Simulation summary

| compound | space group | method | remark | result |
|---|---|---|---|---|
| Al4As3Sb | P3m1 | GGA-PBEsol | - | mean electron mass 0.14 m_e |
| TlScCl2F4 | C2/m | LDA | doubtful: it includes the strain energy of another functional's geometry | energy of formation -2.56 eV/atom |
| Li₄IClBr₂ | I4̄, no. 82 | LDA | doubtful: it includes the strain energy of another functional's geometry | energy of mixing from Li2ClBr and Li2IBr in the I-42d structure 6.612 meV/atom |
| Zn₅CdSe₆ | P3m1, no. 156 | PET-MAD-S 1.6 (machine-learned potential) | - | energy of formation -0.84 eV/atom |